Calculated properties

CsGaAsH (space group P3m1), on the lattice of CsGaPH
functional: GGA-PBEsol
remark: doubtful
direction-averaged optical dielectric constant: 7.974
directionally averaged long-wavelength refractive index: 2.824

Fe7Ga (space group I4/mmm), +3% biaxial strain in the (110) plane
functional: r²SCAN
remark: without LO-TO splitting
highest optical phonon frequency at Γ: 299 1/cm